Computed values

According to optB88-vdW, Ge₂Bi₂Te₅ in Cm (biaxially strained by +3% in the (010) plane, cell otherwise fixed) has a strain energy of 10.37 meV/atom and a half-trace of the in-plane stress tensor (compression negative) of 1.441 GPa.
At the r²SCAN level, Ni8GeSi7 in Pm (+4.5% uniaxial strain along [100], other dimensions held) (remark: doubtful) shows a strain energy of 20.91 meV/atom.
At the MACE-MPA-0 (machine-learned potential) level, VTi₃O₈ in P4̄m2 (under uniaxial strain of -3% in the [001] direction) shows a strain energy of 3.873 meV/atom and a stress along the uniaxial loading direction (positive for tension) of -3.569 GPa.
According to PBE, SnCs₂Br₃I₃ in Fmm2 (+1.2% isotropic strain within the (100) plane) has a strain energy of 0.383 meV/atom and a half-trace of the in-plane stress tensor (compression negative) of 0.113 GPa.
At the PBE level, WO3 in P4/nmm (-4.5% biaxial strain in the (110) plane, other dimensions held) shows a strain energy of 99.90 meV/atom and a half-trace of the in-plane stress tensor (compression negative) of -28.35 GPa.
According to PBE, ordered In₀.₇₅Ga₀.₂₅Sb₀.₂₅As₀.₇₅ in R3m (-0.5% isotropic strain within the (0001) plane) has a strain energy of 0.519 meV/atom and a half-trace of the in-plane stress tensor (compression negative) of -0.534 GPa.
According to PET-OMat-S (machine-learned potential), Ni₉Fe₂Mn in P4/mmm (+1.6% isotropic strain within the (001) plane) has a strain energy of 3.780 meV/atom and a half-trace of the in-plane stress tensor (compression negative) of 3.294 GPa.
At the PET-MAD-S 1.6 (machine-learned potential) level, ordered Cd₀.₂Hg₀.₄Zn₀.₄S in Imm2 (+1.5% isotropic strain within the (010) plane) shows a strain energy of 3.061 meV/atom and a half-trace of the in-plane stress tensor (compression negative) of 1.406 GPa.
According to PBEsol, SiCO₄ in P2 (biaxially strained by +4.5% in the (001) plane, cell otherwise fixed) has a strain energy of 27.35 meV/atom and a half-trace of the in-plane stress tensor (compression negative) of 9.560 GPa.
According to PET-OMat-S (machine-learned potential), Ba3ZrTi2O9 in P4mm (-1.2% uniaxial strain along [100]) has a strain energy of 1.143 meV/atom and a stress along the uniaxial loading direction (positive for tension) of -2.105 GPa.
According to PBE, HfZr3O8 in Pmm2 (-1.6% biaxial strain in the (100) plane) has a strain energy of 4.875 meV/atom and a half-trace of the in-plane stress tensor (compression negative) of -4.378 GPa.
According to GFN1-xTB (tight binding), ordered Ge₀.₂₅Si₀.₇₅ in C2 (-4.5% isotropic strain within the (001) plane) has a strain energy of 39.29 meV/atom and a half-trace of the in-plane stress tensor (compression negative) of -5.863 GPa.
At the PET-OMAD-S (machine-learned potential) level, Nb₄TaHfN₆ in Pm (under uniaxial strain of -3.6% in the [010] direction) shows a strain energy of 18.27 meV/atom and a stress along the uniaxial loading direction (positive for tension) of -16.06 GPa.
At the PBEsol level, GaVC2 in Cm (+4.5% biaxial strain in the (001) plane, other dimensions held) shows a strain energy of 53.38 meV/atom and a half-trace of the in-plane stress tensor (compression negative) of 14.67 GPa.
According to GFN1-xTB (tight binding), ZrS3 in P21/m (+2% biaxial strain in the (001) plane, other dimensions held) (remark: doubtful: it relaxed to a cell whose proportions differ from the given one's by over 8%) has a strain energy of 6.406 meV/atom and a half-trace of the in-plane stress tensor (compression negative) of 2.567 GPa.
According to PET-OMAD-S (machine-learned potential), D023 TlPd₃ (+1% isotropic strain within the (110) plane) has a strain energy of 1.828 meV/atom and a half-trace of the in-plane stress tensor (compression negative) of 1.828 GPa.
At the PET-OMat-S (machine-learned potential) level, In3Ga2AlN6 in P3m1 (+4.5% shear strain between [11-20] and [1-100]) shows a strain energy of 6.493 meV/atom and a τ of 3.336 GPa.
At the GFN1-xTB (tight binding) level, anatase TiO₂ (under uniaxial strain of -0.5% in the [110] direction) shows a strain energy of 0.154 meV/atom and a stress along the uniaxial loading direction (positive for tension) of -0.963 GPa.
According to PBEsol, Mg4SSe3 in Pm (-2.4% uniaxial strain along [001]) has a strain energy of 1.926 meV/atom and a stress along the uniaxial loading direction (positive for tension) of -0.979 GPa.
At the LDA level, ordered MgScAl₀.₅Ga₀.₅O₄ in Pm (+1.6% strain along [100], no Poisson relaxation) shows a strain energy of 2.183 meV/atom and a stress along the uniaxial loading direction (positive for tension) of 4.491 GPa.
According to r²SCAN, stannite-type SnZnCu₂Se₄ (biaxially strained by +2.4% in the (001) plane, cell otherwise fixed) has a strain energy of 10.58 meV/atom and a half-trace of the in-plane stress tensor (compression negative) of 2.985 GPa.
According to SevenNet-0 (machine-learned potential), cubic Laves phase V₂Hf (+2% isotropic strain within the (001) plane) has a strain energy of 3.393 meV/atom and a half-trace of the in-plane stress tensor (compression negative) of 1.717 GPa.
At the PBE level, Cd₃Mg₃S₅Se in P3m1 (strained +2.25% in shear between [11̄00] and [112̄0]) shows a strain energy of 0.688 meV/atom and a τ of 0.387 GPa.
At the PBEsol level, BiSb in P2/m (strained +4.5% in shear between [001] and [010]) shows a strain energy of 3.123 meV/atom and a τ of 0.660 GPa.